First-principles data

Mn3Fe4Co8Ni (Pm-3m)
functional: DFT-r2SCAN
heat of formation: -0.2 eV/atom

La$_6$Ni$_6$P$_{16}$S (R3m), (21$\bar{3}$1) surface, spin polarization neglected
functional: DFT-r2SCAN
surface formation energy: 1.1 J m-2

GeTe2Se2S6O18F6 (P-1)
functional: derived from the Bethe-Salpeter equation (on r2SCAN's bands) and from G0W0 with the Bethe-Salpeter equation (from r2SCAN)
singlet–triplet splitting relative to the singlet energy: 72 %

cubic tungsten carbide, (100) surface
functional: DFT-PBEsol
electron work function: 4.6 eV
experiment: WC (P-6m2): work function 4.3 eV (approximate value)

MgSi$_2$O$_5$ (Cmme)
functional: DFT-r2SCAN
calculated density: 2.27 g cm⁻³
signed distance to the hull of all other phases (positive above): 45 meV atom⁻¹
atomisation energy per atom: 6.16 eV/atom

La$_3$Cu$_2$O$_4$Se$_2$ (I4/mmm), spin-orbit: if heavy
functional: DFT-r2SCAN
minimum eigenvalue of the electron-phonon resistivity tensor ρ$_e$-ph at 300 K: 72.62 μΩ cm
electrical resistivity anisotropy ratio (max/min): 78.54
phonon contribution to the resistivity at 77 K from Ziman's formula with the r2SCAN functional and any spin-orbit coupling (SOC) correction: 21.78 μΩ cm
temperature coefficient of the phonon-limited resistivity at 300 K (r2SCAN, with any spin-orbit correction): 0.348 % per K
electron transport relaxation time τ$_{tr}$ at 300 K (Drude model, r2SCAN, incl. any SOC correction): 13.6 fs
unscreened free-carrier plasma energy (r2SCAN meta-GGA, any SOC correction included): 1.82 eV

Cu$_3$Nb$_2$O$_8$ (P$\bar{1}$)
functional: r2SCAN+U
heat of formation: -2.0 eV/atom

RbNa2Bi (Fm-3m)
functional: r2SCAN+rVV10, quasi-harmonic to first order
mean linear thermal expansion coefficient at 300 K from r2SCAN: 37.7 ×10⁻⁶ K⁻¹
thermodynamic Gruneisen parameter γ$_{th}$ at T = 300 K from the r2SCAN meta-GGA: 1.62
(∂P/∂T)_V at 300 K (r2SCAN): 2.08 MPa/K

Cs$_3$BiTe$_3$ (Pnma)
functional: r2SCAN+rVV10
compression modulus: 12 GPa

BeGaAsTe (R3m), (11$\bar{2}$0) surface
functional: r2SCAN+rVV10
surface formation energy: 0.8 J m-2

Sr$_2$MgBi$_2$ (Cmc2$_1$), temperature: 600, bands: hse06, carriers: holes, doping: 19
functional: perturbation theory (r2SCAN)
electronic relative permittivity ε$_{el}$ provided to AMSET: 9.9

Bi8SiF6 (P1)
functional: HSEsol
heat of formation: -1.5 eV/atom

Ag2MgSnS4 (I-42m)
functional: DFT-r2SCAN
heat of formation: -0.7 eV/atom

Ti$_3$NbC$_2$N$_2$ (P4/mmm), (001) surface
functional: DFT-r2SCAN
surface formation energy: 1.5 J m-2

MgZn$_2$O$_3$ (P3m1)
functional: DFT-r2SCAN
magnetization M: 0.0 Bohr magnetons per atom

Co3InSnS2 (R-3m), (0001) surface, no spin
functional: DFT-r2SCAN
electron work function: 4.7 eV